- antipolar HfO₂ (orthorhombic, Pbca, No. 61) with cation-site occupancies of 3.12% Y and 3.12% Sc and a compensating O-site vacancy fraction of 1.56%, zero pressure, one Hf₃₀YScO₆₃ SQS: HSE06 on r2SCAN+rVV10 geometries (remark: not checked against measurements) calculated band gap (counting any defect levels) 5.15 eV
- amorphous Al₂O₃ film surface with an areal OH density of 7.2/nm², reaction Si(nBu)(OH)3 → C4H11O3Si* + H* (by O-H scission; Si(nBu)(OH)3 = butyltrihydroxysilane), 1.11 nm² supercell: ωB97M-V//r2SCAN+rVV10 (remark: not checked against measurements; one patch of a glass that a learned potential made; the slab has a lower form) reaction energy (from the separated reactants to the adsorbed products) -1.55 eV
- amorphous SiO2 with 4.1 Si-CH3 per nm², C atom (in a molecule with no bond to the surface; bonded to H, C and N; 0.6 Å below the adsorbate-free surface's top heavy atom) of intact adsorbed imidazole, coverage 0.69 per nm²: r2SCAN ΔSCF on r2SCAN+rVV10 geometries (remark: not checked against measurements; one small patch, and a learned potential made the glass) core-level C 1s binding-energy shift (relative to C bonded to H, C and N in gaseous imidazole, 1.37 and 1.37 Å from its heavy neighbours) -1.28 eV, initial-state part of the C 1s shift (relative to C bonded to H, C and N in gaseous imidazole, 1.37 and 1.37 Å from its heavy neighbours) -0.33 eV, final-state (screening) part of the C 1s shift (relative to C bonded to H, C and N in gaseous imidazole, 1.37 and 1.37 Å from its heavy neighbours) -0.95 eV
- single Cd adatom on freestanding single-layer h-BN with an B-centred tetravacancy (central B and its three neighbours removed): HSE06+rVV10 on r2SCAN+rVV10 geometries (remark: the same calculation in r2SCAN+rVV10 missed its lab check) binding energy (at its deepest site, against the free atom, positive if bound) 0.21 eV, energy relative to the free atom (at the transition state for passing through) 2.26 eV, energy relative to an adatom on the pristine sheet (at its deepest site) -0.05 eV, energy relative to an adatom on the pristine sheet (at the transition state for passing through) 2.42 eV
- clean (0001) surface of ruthenium, inhibitor layer of CF3C2H4SH (bound by CF3C2H4SH → C3H4SF3* + ½ H2), 1.57 nm² supercell: rev-vdW-DF2//r2SCAN+rVV10 (remark: r2SCAN+rVV10 missed its lab check on layers' densities and losses) saturation coverage (until sites run out or further molecules gain over 2.0 eV less than the first) 5.7 molecules per nm²
- Rh (space group Fm-3m), in uniaxial strain normal to (111), lateral lattice held: PBEsol true tensile stress (at 1.2% tensile strain) 6.62 GPa, true tensile stress (at 3% tensile strain) 15.2 GPa, true tensile stress (at 6% tensile strain) 26.5 GPa, true tensile stress (at 9% tensile strain) 34.5 GPa
- clean Si(100)-p(2×2) with buckled dimers, Ga atom (bonded to Si of the surface) of reacted GaCl3 (split into Ga (on Si) and 3 × Cl (on Si)), surface coverage 0.85 nm⁻²: r2SCAN+rVV10 (remark: other products may be lower) bond length Ga-Si (to the surface) 2.67 Å, height above the adsorbate-free surface's top heavy atom 2.4 Å
- isolated system of one neutral chromium atom and one neutral cobalt atom, most stable electronic state found, E = 0 for the dissociated atoms: scalar-relativistic LDA (remark: not checked against measurements) interaction energy (1.1 Å apart) 28.11 eV, interaction energy (1.2 Å apart) 13.81 eV, interaction energy (1.3 Å apart) 5.891 eV, interaction energy (1.4 Å apart) 1.621 eV, interaction energy (1.5 Å apart) -0.733 eV, interaction energy (1.6 Å apart) -1.920 eV
- Ti₂Ga₃ (space group P4/m), crystal structure from r2SCAN: HSE06 mean Fermi velocity 5.40 ×10⁵ m/s
- 2-atom W cluster on the bare α-MoO₃(010) surface, not reacted with the substrate: PBEsol (remark: the same calculation in r2SCAN+rVV10 missed its lab check; a much lower form may have been missed) energy of the heaped or upright form less the flat-lying form 4.43 eV
- MgNiGe (space group Pnma), Fuchs–Sondheimer p = 0, no grain-boundary scattering, averaged over orientations: RPBE + a Boltzmann size-effect model (remark: not checked against measurements; its bulk resistivity comes from a calculation that missed its lab check) square-wire resistivity at 295 K (5 nm wide) 55.8 μΩ cm, square-wire resistivity at 295 K (10 nm wide) 38.9 μΩ cm, square-wire resistivity at 295 K (20 nm wide) 30.2 μΩ cm, square-wire resistivity at 295 K (50 nm wide) 25.1 μΩ cm
- (10-10)-cut slab of B4 (wurtzite, P63mc) ZnO with 6 cationic layers and vacuum on both sides, 2×1 slab model with a 34 Å² cross section, 3 HF added to each of its two faces: r2SCAN+rVV10 (remark: not checked against measurements) mean cation Bader charge in cation layer 1 (counted from the surface, mean of both faces) 1.34 e, mean cation Bader charge in cation layer 2 (counted from the surface, mean of both faces) 1.27 e, mean cation Bader charge in cation layer 3 (counted from the surface, mean of both faces) 1.27 e
- amorphous InGaZnO4, reaction In-O + H2O → In-OH + H-O of one molecule with one In-O bond, at one 2.27 Å bond picked as typical, with the attacked In bonded to 6 O, and the leaving O to 2 Ga, 1 Zn and 1 In at angles of 95°, 96° and 96° to the bond: r2SCAN+rVV10 (remark: this method missed its lab check on reaction energies; a learned potential made the glass; other bonds change too; the search is unsure in glasses with a metal; the attacked bond doesn't fully break) reaction energy (from the free gas and the empty glass, negative if favourable) 0.59 eV
- TiNCl₃* → TiNCl₂* + Cl* on N/Ti-terminated TiN(100): r2SCAN+rVV10//rev-vdW-DF2 (remark: this method puts whole depositions too far uphill) reaction energy (each species adsorbed separately) 0.33 eV
- the aqueous reaction H2O + Ge(SiH3)3(OSiH3) → Ge(OH)(SiH3)2(OSiH3) + SiH4, undissociated molecules at 1 mol/L in pure water, no explicit solvent: LC-ωPBE-D3(BJ)/SMD//B3LYP-D4 (remark: checked against only a few measurements) Gibbs energy of reaction at 25 °C -13.6 kJ/mol
- HfO₂ (Pbcn, SG 60) with silicon at 6.25% of cation sites, zero pressure, one Hf₃₀Si₂O₆₄ SQS: r2SCAN (remark: not checked against measurements) shortest edge of the pseudocubic cell 4.868 Å, middle edge of the pseudocubic cell 5.162 Å, longest edge of the pseudocubic cell 5.670 Å
- wurtzite GaN (space group P63mc), Al on Ga's site next to interstitial F, charge -1, atom: Al with 1 F at 1.81 Å and 4 N at 1.95 to 1.97 Å, part of the defect: r2SCAN Bader charge of Al (ground state) 2.44 e
- β-Si₃N₄(0001) bearing 6.0 NH₂ and 6.0 NH per nm², following the adsorption of 4.0 HF per nm², removal of one surface atom as NH3(g), 1.50 nm² surface cell: r2SCAN+rVV10 (remark: not checked against measurements; an upper bound) removal energy (at the easiest site found, with any ligands taken from the surface) 0.53 eV
- SiClF₃_ad → SiClF₂_ad + F_ad on RhSi(011) (MnP-type, Si-terminated, axes b < a < c): harmonic transition-state theory on RPBE//rev-vdW-DF2 (remark: the reactant is unbound in this method, so this means little) log10 of the forward rate constant in s⁻¹ (200 °C) 1.0, log10 of the forward rate constant in s⁻¹ (300 °C) 2.9, log10 of the forward rate constant in s⁻¹ (400 °C) 4.3
- EtSH adsorbed on fluorinated monoclinic ZrO2(-111), with 18.0 F per nm², coverage 0.75 per nm², intact: ωB97M-V//r2SCAN+rVV10 (remark: not checked against measurements; the surface is metastable, as it has a lower form; a bond of the surface opens) adsorption energy (negative if bound) -0.93 eV
- SiBr₃⁺ + Cl dissociation pathway of isolated SiClBr₃⁺: ωB97M-V//ωB97X-D3(BJ) (remark: not checked against measurements) dissociation energy at 0 K 1.72 eV
- amorphous In-Ga-Zn-O (In:Ga:Zn = 1:1:4), Zn atom (bonded to 4 O; to 5 O without the defect; 2.61 Å from the defect) at an O vacancy holding one H (charge +1; as H on metal; the missing O was bonded to 1 In, 1 Ga and 2 Zn; nearest metals Ga at 1.9 Å, Zn at 2.0 Å, In at 2.5 Å, Zn at 2.6 Å and Zn at 3.3 Å): r2SCAN (remark: such values missed their lab check; a learned potential made the glass) quadrupole coupling C_Q of ⁶⁷Zn -18.1 MHz, field-gradient asymmetry η 0.59
- distorted cubic TaN(100) without adsorbates, N atom (in C2H6N; bonded to 2 C, and to Ta of the surface) of reacted SiMe3(NMe2) (split into C3H9Si (on N) and C2H6N (on Ta)), surface coverage 0.65 nm⁻²: r2SCAN+rVV10 (remark: the thin slab distorts; the surface is metastable, as it has a lower form; other products may be lower) shortest bond length N-C 1.44 Å, longest bond length N-C 1.45 Å, bond length N-Ta (to the surface) 2.12 Å, height above the adsorbate-free surface's top heavy atom 1.6 Å
- clean Si(001)-2×1, with its top layer of As, neutral C atom on Si's site, 2.36 nm² cell: ωB97M-V//r2SCAN+rVV10 (remark: r2SCAN+rVV10 missed its lab check) segregation energy from the ninth atomic layer to the second atomic layer (negative if favourable) 0.84 eV, segregation energy from the ninth atomic layer to the third atomic layer (between the dimer rows) (negative if favourable) 0.71 eV, segregation energy from the ninth atomic layer to the third atomic layer (under a dimer row) (negative if favourable) -1 eV, segregation energy from the ninth atomic layer to the fourth atomic layer (between the dimer rows) (negative if favourable) 0.45 eV, segregation energy from the ninth atomic layer to the fourth atomic layer (under a dimer row) (negative if favourable) -0.59 eV, segregation energy from the ninth atomic layer to the sixth atomic layer (negative if favourable) -0.03 eV